Calculated properties

[r²SCAN] CoTiC (P-62m, hexagonal): shortest Co–C bond length = 2.09 Å, shortest Ti–C bond length = 2.31 Å
[r2SCAN+U+rVV10] VMgBr4 (P2/m, monoclinic): shortest V–Br bond length = 2.65 Å, shortest Mg–Br bond length = 2.66 Å
[r²SCAN] KLiP2O6 (P21/c): shortest P–O bond length = 1.48 Å, shortest Li–O bond length = 1.89 Å, shortest K–O bond length = 2.67 Å
[r²SCAN] NbTi2HfC4 (P2/m, monoclinic): shortest Ti–C bond length = 2.19 Å, shortest Nb–C bond length = 2.23 Å, shortest Hf–C bond length = 2.26 Å